Calculated properties

crystal & space group & method & density of states within about 0.2 eV of the Fermi level [states/eV per atom] \\
\hline
ZrTiTe4 & P-3m1, trigonal & optB88-vdW & 0.409 \\